Calculated properties

CrTa2CN2 in I4/mmm, tetragonal by optB88-vdW -> magnetization M 0.27 μ_B/atom
NaVS2 in R3m, -1% uniaxial strain along [11-20] by GGA-PBEsol (remark: not the ground state) -> D(E) averaged from about 0.2 eV below to about 0.2 eV above E_F 0.993 states/eV per atom, average electron speed at the Fermi level 0.887 10⁵ m/s, spin polarization around the Fermi energy 98.29 %, highest spin moment of any atom 1.811 Bohr magnetons, strain energy per atom -0.653 meV/atom, axial stress under uniaxial loading (tensile positive) 0.240 GPa
MgRuCo2C in P4/mmm by GGA-PBEsol -> atomic orbital magnetic moment (most magnetic element) 0.020 Bohr magnetons, ν_VRH 0.243, longitudinal wave velocity of the polycrystalline aggregate 6.687 km s⁻¹, polycrystalline transverse sound velocity 3.895 km s⁻¹, Debye temperature from elastic constants 572.8 K
Ta3Mo2CN4 in P3m1 by HSE -> bulk elastic modulus 375 GPa
Lu5TiZn6 in Immm, orthorhombic by PBEsol+DMFT (remark: doubtful: the result may owe much to the strain of another method's geometry) -> largest long-lived d-shell local moment in the paramagnetic state 0.977 Bohr magnetons, maximum equal-time d-shell moment 1.916 Bohr magnetons, quasiparticle mass enhancement factor m*/m_b 1.371
FeRh2Al in P4/mmm, tetragonal, spins parallel by DFT-LDA -> calculated E_g 0.00 eV
In3AlO6 in R3, rhombohedral, at 9 GPa by PBE0@PBE -> calculated E_g 4.34 eV
CdCu4In in F-43m, cubic by PET-OMat-S (machine-learned potential) -> bulk elastic modulus 101 GPa